DFT results

We ran DFT-HSE06 on InZnSr4 in #123 and found that its electronic DOS in a window of about ±0.2 eV centered on the Fermi energy is 0.692 states/eV per atom.

When SiZrCN in #160 (in the unit cell of AlZrCN) is calculated with DFT-HSE06, the electronic DOS in a window of about ±0.2 eV centered on the Fermi energy is 0.255 states/eV per atom and the avg. Fermi velocity vF is 6.502 10⁵ m/s.

When Pt2Mg in #189 is calculated with DFT-PBEsol, the electronic DOS in a window of about ±0.2 eV centered on the Fermi energy is 0.445 states/eV per atom, the direction-averaged Drude plasma frequency is 5.369 eV, the ωp (basal plane) is 5.718 eV, the c-axis Drude plasma frequency is 4.592 eV, the directionally averaged resistivity–mean free path product is 10.90 10⁻¹⁶ Ω m² and the basal-plane ρλ is 9.844 10⁻¹⁶ Ω m².

We ran DFT-r2SCAN on V2W4CN in #164 (in the unit cell of Ti4V2CN) and found that its electronic DOS in a window of about ±0.2 eV centered on the Fermi energy is 0.891 states/eV per atom.